DFT results

HSE06 hybrid DFT run on Ir2PdSi2(100) (space group No. 127), film 14.0 angstroms in thickness (remark: doubtful: it includes the strain energy of another functional's geometry) finished: specific surface energy = 2.33 J/m^2
r2SCAN meta-GGA run on Cd5HgO6 (space group C2/m), (010) surface, 10.0 Å film finished: specific surface energy = 1.50 J/m^2
GGA-PBEsol run on Ca2Pt2In (space group C2/c), (100) surface, 9.7 Å film finished: specific surface energy = 1.12 J/m^2
PET-OMat-S (machine-learned potential) run on FeCo6Pd(11-20) (space group No. 156), film 5.0 angstroms in thickness finished: specific surface energy = 2.20 J/m^2